SnCd2Se3S (Cm) by MS2 (remark: doubtful: it includes the strain energy of another functional's geometry) → energy of mixing from Cd2SnSe4 and Cd2SnS4 in the I-42m structure 1.658 meV/atom